{"formula": "AgLaCa2F8", "sg": "I4/mmm", "case": "temperature: 300", "xc": "DFT-HSE06", "lattice part of the thermal conductivity parallel to c at 300 K (Boltzmann transport theory, HSE06 hybrid DFT) [W m-1 K-1]": 2.13}
{"formula": "BaKPO4", "sg": "Pnma", "case": "temperature: 300", "xc": "DFT-HSE06", "lattice part of the thermal conductivity parallel to c at 300 K (Boltzmann transport theory, HSE06 hybrid DFT) [W m-1 K-1]": 0.76}
{"formula": "Ruddlesden–Popper Zr2Ba3O7", "case": "temperature: 300", "xc": "DFT-HSE06", "lattice part of the thermal conductivity parallel to c at 300 K (Boltzmann transport theory, HSE06 hybrid DFT) [W m-1 K-1]": 1.87}
{"formula": "spinel Rh2MgO4", "sg": "Fd-3m", "case": "temperature: 300", "xc": "DFT-HSE06", "lattice part of the thermal conductivity parallel to c at 300 K (Boltzmann transport theory, HSE06 hybrid DFT) [W m-1 K-1]": 70.57}
{"formula": "RhBiTe", "sg": "P2_13", "case": "temperature: 300", "xc": "DFT-HSE06", "lattice part of the thermal conductivity parallel to c at 300 K (Boltzmann transport theory, HSE06 hybrid DFT) [W m-1 K-1]": 11.74}
{"formula": "chalcopyrite MgSiAs2", "case": "temperature: 300", "xc": "DFT-HSE06", "lattice part of the thermal conductivity parallel to c at 300 K (Boltzmann transport theory, HSE06 hybrid DFT) [W m-1 K-1]": 19.89}
{"formula": "Zn2HgMgS4", "sg": "I-42m", "case": "temperature: 300", "xc": "DFT-HSE06", "lattice part of the thermal conductivity parallel to c at 300 K (Boltzmann transport theory, HSE06 hybrid DFT) [W m-1 K-1]": 4.37}
{"formula": "SnCdAg2SeS3", "sg": "Pc", "case": "temperature: 300", "xc": "DFT-HSE06", "lattice part of the thermal conductivity parallel to c at 300 K (Boltzmann transport theory, HSE06 hybrid DFT) [W m-1 K-1]": 1.03}
{"formula": "Cu2LiAsS4", "sg": "I-42m", "case": "temperature: 300", "xc": "DFT-HSE06", "lattice part of the thermal conductivity parallel to c at 300 K (Boltzmann transport theory, HSE06 hybrid DFT) [W m-1 K-1]": 5.22}
{"formula": "HgCu2SiTe2Se2", "sg": "Fmm2", "case": "temperature: 300", "xc": "DFT-HSE06", "lattice part of the thermal conductivity parallel to c at 300 K (Boltzmann transport theory, HSE06 hybrid DFT) [W m-1 K-1]": 0.73}
{"formula": "chalcopyrite CdSiAs2", "sg": "I-42d", "case": "temperature: 300", "xc": "DFT-HSE06", "lattice part of the thermal conductivity parallel to c at 300 K (Boltzmann transport theory, HSE06 hybrid DFT) [W m-1 K-1]": 7.93}
{"formula": "wurtzite GaP", "sg": "P6_3mc", "case": "temperature: 300", "experiment": "GaP (F-43m): thermal conductivity = 110 W/(m K) (300 K)", "xc": "DFT-HSE06", "lattice part of the thermal conductivity parallel to c at 300 K (Boltzmann transport theory, HSE06 hybrid DFT) [W m-1 K-1]": 109.28}